First-principles data

formula	space group	system	theory	result	measured
trigonal vanadium tungsten chloride (VWCl₆)	P3̄1m, No. 162	-	r2SCAN+U+rVV10	volume 25 Å³/atom	-
rhombohedral hafnium titanium tin oxide (HfTiSn₂O₆)	R3̄, No. 148	-	DFT (r2SCAN)	calculated least direct gap 1.91 eV	-
orthorhombic scandium oxyfluoride	Pmn2₁, No. 31	-	DFT (r2SCAN)	bulk modulus 158 GPa	-
LiCuSb	F-43m	(110) surface	DFT (PBEsol)	work function 4.4 eV	-
hexagonal hafnium nitride	P6₃/mmc, No. 194	-	DFT (PBEsol)	resistivity at 300 K of a square wire 8 nm wide 22.8 μΩ cm	-
monoclinic zinc hafnium titanium nitride (Zn₂HfTiN₄)	Cc, No. 9	-	DFT (r2SCAN)	calculated band gap 1.7 eV	-
In2AsP	P-4m2	temperature: 300	Boltzmann equation in the hybrid HSE06	mean lattice thermal conductivity at 300 K by the Boltzmann equation in HSE06 47.51 W/(m K); lattice thermal conductivity in its worst direction at 300 K by the Boltzmann equation in HSE06 45.50 W/(m K); ratio of the best direction's lattice thermal conductivity to the worst's at 300 K by the Boltzmann equation in HSE06 1.07; mean width of the phonons, as a share of their frequency, at 300 K by the Boltzmann equation in HSE06 0.90 %; share of the lattice thermal conductivity that is tunnelling between modes at 300 K by the Boltzmann equation in HSE06 0.00 %	-
AgBe2AlO4	P-3m1	-	DFT (r2SCAN)	formation energy -2.5 eV/atom	-
rhombohedral magnesium orthovanadate	R3̄m, No. 166	-	DFT (r2SCAN)	bulk modulus 126 GPa	-
hexagonal scandium copper germanide (ScCuGe)	P6̄2m, No. 189	-	DFT (r2SCAN)	bulk modulus 114 GPa	-
hexagonal cesium magnesium titanium bromide (Cs₃MgTiBr₉)	P6₃22, No. 182	wavelength: 589	HSE06 with independent particles, at long wavelengths	long-wave refractive index by independent particles on HSE06's bands 1.89; long-wave birefringence by independent particles on HSE06's bands 0.001	-
tetragonal Ga-Sn-Bi compound GaSn₂Bi	I4̄2d, No. 122	-	r2SCAN+rVV10	volume 33 Å³/atom	-
orthorhombic Y-Ni-Rh compound Y₃NiRh₂(041) slab	Cmcm, No. 63	NM calculation	DFT (r2SCAN)	work function 3.1 eV	-
BaGd2O4	Pnma	-	derived from displacements and Berry phases for the dielectric response (r2SCAN)	mean frequency of the polar vibrations 191 cm⁻¹	-
monoclinic cadmium beryllium telluride (CdBe₂Te₃)	Cc, No. 9	(100)-oriented surface	r2SCAN+rVV10	surface energy 0.5 J/m2	-
monoclinic Bi2 F8 Hg4 O2 Ta1	Pc, No. 7	-	r2SCAN+rVV10	volume 17 Å³/atom	-
In2C3Te3	P-3m1	-	hybrid DFT (HSE06)	calculated band gap 0.1 eV	-
NaCd11	I41/amd	-	DFT (r2SCAN)	net magnetic moment 0.0 μB/atom	-
Zn4H2SCl4	I-4	temperature: 300	hybrid DFT (HSE06)	lattice thermal conductivity along c at 300 K by the Boltzmann equation in HSE06 0.40 W/(m K)	-
CaTi2NbIn2	P4/mmm	spin-orbit: if heavy	anisotropic Eliashberg theory in r2SCAN	superconducting temperature by anisotropic Eliashberg theory in r2SCAN, with any correction for spin-orbit coupling 1.8 K	-
rhombohedral Au-In compound AuIn₂	R3̄m, No. 166	-	DFT (r2SCAN)	density 9.66 g/cm³; cohesive energy 2.93 eV/atom; states at Fermi level 0.371 per eV per atom	AuIn2 (Fm-3m): density 10.3 g/cm³
orthorhombic lithium metaborate	Pbcm, No. 57	gap: HSE06, wavelength: 589, thickness: 500	r2SCAN with independent particles and HSE06's gap, where absorption reaches 1 per μm	photon energy at which absorption reaches 1 per μm 7.95 eV	-
TiPdAs	P-62m	-	r2SCAN+rVV10	volume 16 Å³/atom	-
Sc2SbTe	R-3m	(10-14) surface	r2SCAN+rVV10	surface energy 0.7 J/m2	-